SnPb3Ge4Si4 (Cm) was studied in MACE-MPA-0 (machine-learned potential), where its heat of formation equals 0.22 eV/atom.
The (010) surface of SnSi5 (Imm2) (11.9 Å film, hydrogen-capped) was studied in DFT-r2SCAN, where its conduction band minimum below the vacuum level equals 3.58 eV.
Within MEAM (force field), TiNiAl4 (Amm2) (remark: without LO-TO splitting) is found to have an ω_max(Γ) of 406 cm-1.
In experiments on Ni (phase not stated), the mean surface energy is 1.81 J/m² (at melting point). Within PET-OMat-S (machine-learned potential), a (11-20)-oriented hcp Ni surface (P6_3/mmc) (t_film = 3.7 Å) is found to have a surface energy σ of 2.36 J m-2.
As measured, CdTe (F-43m) has a = 6.477 Å (cubic). Within DFT-PBEsol, zincblende CdTe (remark: doubtful) is found to have an a of 6.493 Å.
a (100)-oriented ordered Al0.75In0.25 surface (I4/mmm) (t_film = 4.2 Å) was studied in DFT-r2SCAN (remark: doubtful: it includes the strain energy of another functional's geometry), where its surface energy σ equals 0.75 J m-2.
Within PBE+D3(BJ), ZnCd3Se4 (I-42m) is found to have a theoretical density of 6.363 g/cc, a mean nearest-neighbour distance of 2.621 Å, an a of 6.397 Å, a cell parameter along the c axis of 9.164 Å, a mean separation ⟨d⟩ between zinc and its 4 closest neighbors of 2.560 Å and a mean separation ⟨d⟩ between cadmium and its 4 closest neighbors of 2.721 Å.
GaAl5As3P3 (Pmm2) was studied in PET-OMat-S (machine-learned potential), where its Hill-averaged shear modulus GH equals 42.70 GPa, its VRH Young's modulus equals 107.1 GPa, its maximum zone-centre vibrational frequency of the computational cell equals 420.2 cm-1, its excess enthalpy over a mechanical mixture of Pmm2 GaAl5As6 and Pmm2 GaAl5P6 equals 7.151 meV/atom, its VRH Poisson's ratio equals 0.254 and its hardness (Vickers, empirical estimate) equals 6.448 GPa.
Li_i× in TiSn2Se6 (R-3) (supercell of 36 atoms) was studied in r2SCAN+rVV10, where its mean density of states in a window of roughly ±0.4 eV centred on EF equals 0.325 states/eV per atom.
Within DFT-r2SCAN, Hf4CN3 (Pm-3m) is found to have an incompressibility of 275 GPa.
An ultrathin sheet of 3R-MoSe2 (R3m) (2 monolayers) was studied in DFT (LDA) (remark: doubtful), where its conduction band minimum below the vacuum level equals 4.16 eV.
O_N (site 4 of 6) in In5AlN6 (P3m1) (1 in every 24 substituted) was studied in DFT-PBE, where its a equals 3.507 Å, its cell parameter along the c axis equals 17.17 Å, its mean distance between the dopant and its 4 nearest neighbours equals 2.234 Å and its relative change in volume per atom equals 0.537 %.
The (11-20) surface of GaVC2 (P63mc) (8.3 Å film) was studied in PW91 (remark: doubtful: it includes the strain energy of another functional's geometry), where its surface energy σ equals 1.82 J m-2.
ScTaO4 (P2_1) was studied in DFT-PBE, where its calculated Eg equals 3.12 eV.
Within PET-OMat-S (machine-learned potential), a (010)-oriented Ge2BiSbTe5 surface (Cm) (t_film = 9.3 Å) is found to have a surface energy σ of 0.14 J m-2.
a (110)-oriented cubic Na3Bi surface (t_film = 16.1 Å) was studied in DFT-PBE, where its work function Φ equals 3.29 eV.
a (11-20)-oriented C3Si surface (R3m) (t_film = 5.7 Å) was studied in PBE0@PBE, where its conduction band minimum below the vacuum level equals 4.02 eV.
Within DFT (LDA), Au_Sc× in ScAuGe (P6_3mc) (supercell of 36 atoms) is found to have a mean density of states in a window of roughly ±0.4 eV centred on EF of 0.261 states/eV per atom.
Within WC, F_O in alpha-LiGaO2 (1 in every 14 substituted) (remark: doubtful: it includes the strain energy of another functional's geometry) is found to have a ΔE_sub of 1.54 eV.
Zn2PI (R3m) was studied in SevenNet-0+D3(BJ) (machine-learned potential), where its elastic stiffness constant C11 equals 63.69 GPa, its elastic stiffness constant C12 equals 36.19 GPa, its elastic stiffness constant C13 equals 11.40 GPa, its elastic stiffness constant C33 equals 41.12 GPa and its elastic stiffness constant C44 equals 0.29 GPa.
Within DFT-PBE, a (110)-cut slab of TiZn (approximately 9 Å thick, with Pd on the outermost Zn sites) is found to have a work function Φ of 4.17 eV.
Within DFT-PBEsol, a (100)-oriented NbAs2 surface (C2/m) (t_film = 8.1 Å) is found to have a work function Φ of 4.63 eV.
Within DFT (LDA), a (111)-oriented surface of purple plague (AuAl2) (t_film = 3.5 Å) is found to have a surface energy σ of 1.06 J m-2.
Within RPBE, a (100)-oriented InGa2As3 surface (I-4m2) (t_film = 10.4 Å) (remark: doubtful: it includes the strain energy of another functional's geometry) is found to have a surface energy σ of 0.44 J m-2.
Within WC, YInN2 (P4/mmm) (remark: doubtful: it includes the strain energy of another functional's geometry) is found to have an excess enthalpy over a mechanical mixture of Fm-3m YN and Fm-3m InN of 43.13 meV/atom.
The (11-20) surface of Sc3AlN4 (R-3m) (7.8 Å film) was studied in rev-vdW-DF2, where its ionisation energy equals 3.59 eV.
In the lab, unstrained SrSe (NaCl type, Fm-3m) shows an optical gap of 3.73 eV (300 K, absorption edge). Within DFT-PBEsol, SrSe (I4/mmm) (+3% biaxial strain in the (001) plane) is found to have a calculated widest band gap in the vicinity of the Fermi level of 2.078 eV and a calculated energy gap between occupied and unoccupied states of 2.078 eV.
Within DFT-PBEsol, a (101)-oriented L10 NiFe surface (t_film = 10.1 Å) is found to have a mean density of states in a window of roughly ±0.2 eV centred on EF of 0.883 states/eV per atom, a spin polarization around the Fermi energy of -56.31 % and a maximum local spin moment of 2.728 μB.
Within PET-MAD-S 1.6 (machine-learned potential), Ga_Al in ordered Sc0.5Al0.5N (C2/m) (+1% equibiaxial strain in (001) ∥ cubic {311}, replacing 1 in every 8) is found to have a ΔE_sub of 2.28 eV.
a (11-20)-oriented ordered Cd0.8Hg0.2S surface (R3m) (t_film = 6.2 Å) was studied in DFT-PBEsol, where its ionisation energy equals 5.78 eV.
Experimentally, bulk HfO2 (phase not stated) has a band gap of 5.68 eV. The (100) surface of HfO2 (P42/nmc) (3.6 Å film) was studied in DFT-PBEsol, where its calculated Eg equals 3.87 eV.
Within DFT-r2SCAN, In_Mg in MgCd2Se3 (P2_1) (1 in every 4 substituted) is found to have a calculated widest band gap in the vicinity of the Fermi level of 1.308 eV and a calculated energy gap between occupied and unoccupied states of 0.000 eV.